Simulation summary

## Mo_6 cluster on monolayer MoS2, unreacted with the surface
GGA-PBEsol results
remark: the same calculation in r2SCAN+rVV10 missed its lab check
energy of the heaped or upright form less the flat-lying form: -2.82 eV

## gaseous CrO2, name: chromium dioxide
ωB97M-V//ωB97X-D3(BJ) results
remark: unsure, as CCSD(T) disagrees; the double hybrid and the other functionals disagree
adiabatic ionization energy: 9.87 eV

## gas-phase reaction TiF2Cl2 → TiFCl2 + F
a collision-limit estimate on ωB97M(2)//PBE0-D3(BJ) results
remark: not checked against measurements
log10 of an upper bound on the high-pressure rate constant in s⁻¹ (200 °C): -41.4
log10 of an upper bound on the high-pressure rate constant in s⁻¹ (300 °C): -31.1
log10 of an upper bound on the high-pressure rate constant in s⁻¹ (400 °C): -24.0

## bare Cu(111) surface, reaction imidazole → C3H3N2* + H* (by C-H scission), 0.88 nm² cell
rev-vdW-DF2//r2SCAN+rVV10 results
remark: r2SCAN+rVV10 missed its lab check on barriers
activation barrier (from the adsorbed state): 1.19 eV
transition-state energy (relative to the separated reactants): 0.36 eV

## diamond cubic silicon [Fd-3m], complex of a substitutional boron dopant and the carbon interstitial, charge 0, spin 1/2, about C2v symmetry, nucleus: Si with 4 Si at 2.35 to 2.36 Å, 5.41 Å from the atom with the most spin, mean of 4 alike
r2SCAN on HSE06 geometries results
net spin on the atom (in its Voronoi cell): 0.010 electrons

## the reaction Ni(iPr-amd)2(g) + Si2H6(g) → NiSi2(s) + 2 CH3CH(CH3)NCCH2(g) + 2 CH3CN(g) + C2H2(g) + 7 H2(g), iPr-amd: N,N'-diisopropylacetamidinate
rev-vdW-DF2 results
remark: this method missed its lab check, putting depositions too far uphill
electronic reaction energy: 7.09 eV
reaction free energy with each gas at 1 bar (200 °C): -1.15 eV
reaction free energy with each gas at 1 bar (300 °C): -2.58 eV
reaction free energy with each gas at 1 bar (400 °C): -4.01 eV

## the gas-phase dissociative electron attachment e⁻ + Co(allyl)(CO)3 → Co(CO)3⁻ + allyl
B2GP-PLYP-D3(BJ)//ωB97X-D3(BJ) results
remark: not checked against measurements; the double hybrid and the other functionals disagree
thermochemical threshold energy at 0 K: -0.78 eV

## Cl_ads on free-standing monolayer penta-PdSe2
HSE results
remark: not checked against measurements
binding energy of the free neutral atom to the sheet (positive if bound): 1.10 eV

## loss of one H atom from adsorbed SiHCl to the surface, forming SiCl* and H*, on Si-terminated Mo3Si(110)
harmonic transition-state theory on rev-vdW-DF2 results
remark: this method missed its lab check on barriers
log10 of the forward rate constant in s⁻¹ (200 °C): 10.8
log10 of the forward rate constant in s⁻¹ (300 °C): 11.3
log10 of the forward rate constant in s⁻¹ (400 °C): 11.6

## polar orthorhombic Hf0.5Zr0.5O2 (space group 29) with a cation-site Ce fraction of 12.5%, stress-free, one quasi-random Hf14Zr14Ce4O64 cell, uniform polarization reversal with the polar and spacer layers swapping roles
HSE06 on r2SCAN+rVV10 geometries results
remark: the band's highest image may be no saddle; another path to the same state is lower
calculated band gap (at the transition state): 4.13 eV

## amorphous hydrogenated silicon carbonitride (a-SiCN:H) containing 21 at.% hydrogen (Si46N32C26H28 model), reaction Si-N + NH3 → Si-NH2 + H-N of one molecule with one Si-N bond, lowest found in a search over such bonds
r2SCAN+rVV10 results
remark: barely checked against measurements; the glass is a bond-switching model; this glass's gap and easiest reactions may be those of defects; probably about 0.2 eV too low, to judge by coupled cluster on molecules; the molecule may have easier ways to react
transition-state energy (relative to the free gas and the empty glass): -0.08 eV

## amorphous SiO2 with a surface OH density of 4.1 nm⁻², band of the bend of OH bonded to Si (mixed with the Si-O stretch of OH bonded to Si; motion of the slab's own bonds; the 4th highest in wavenumber of 4 such; 3 modes per cell), 1.5 nm² cell
r2SCAN+rVV10 results
remark: one small patch, and a learned potential made the glass; less sure, as it couples to atoms that were held
share of the named motion in the band: 54 %